Calculated properties

Crystal	Space group	Theory	Remark	Formation energy from the elements [eV atom⁻¹]
CGe2Si5	R3m	optB86b-vdW	doubtful: it includes the strain energy of another functional's geometry	0.26